Calculated properties

[DFT (PBEsol)] In6N2PAs3 (space group P3m1): elastic stiffness constant C33 = 136.2 GPa, elastic stiffness constant C44 = 24.44 GPa, polycrystalline Poisson's ratio ν (Hill average) = 0.330, Vickers hardness (empirical model) = 3.972 GPa, speed of sound (longitudinal, polycrystalline) = 4.221 km s⁻¹, speed of sound (shear waves, polycrystal) = 2.125 km s⁻¹
[DFT (PBEsol)] MgTi2B6 (space group P6/mmm): elastic stiffness constant C33 = 418.1 GPa, elastic stiffness constant C44 = 197.9 GPa, polycrystalline Poisson's ratio ν (Hill average) = 0.130, speed of sound (longitudinal, polycrystalline) = 11.46 km s⁻¹, speed of sound (shear waves, polycrystal) = 7.474 km s⁻¹, Debye temperature (elastic) = 1188 K